With r²SCAN with spin–orbit coupling, we obtain for As2 Mg3 [Ia3̄, cubic] a valence-band spin-orbit splitting ΔSO of 0.27 eV, an energy separation of the spin-split valence bands of 0.00 meV, a valence-band spin-splitting coefficient α of 0.00 eV Å, a CB spin splitting of 0.00 meV and a conduction-band spin-splitting coefficient α of 0.00 eV Å.
With r²SCAN, we obtain for Si3 Y3 Zn2 [Cmcm, orthorhombic] an average volume per atom of 20.2 A^3/atom.